Calculated properties

Compound; Space group; Method; Static dielectric constant
IrF5; C2/c; r2SCAN+rVV10 and HSE06; 4.1
K3Lu(PO4)2; P21/m; r2SCAN meta-GGA; 8.0
SrCaAg2P2; P-3m1; r2SCAN meta-GGA; 26.2
MnSO4; Pnma; r2SCAN+U and HSE06; 9.6
Mg4VO5; I4/m; r2SCAN+U and HSE06; 9.5
Ba3B2N4; P2_12_12_1; r2SCAN meta-GGA; 16.1
Cu2ZnGeSe2S2; Fmm2; r2SCAN meta-GGA; 12.2
BaMoOF4; Pbcm; r2SCAN+U and HSE06; 12.0
LuCuS2; Pnma; r2SCAN meta-GGA; 14.4
KOH·H2O; P2_1/c; r2SCAN meta-GGA; 6.3
NdBi2O4I; P4/mmm; r2SCAN meta-GGA; 30.1
NaCoH2BP2O9; P2_1/c; r2SCAN+U and HSE06; 5.5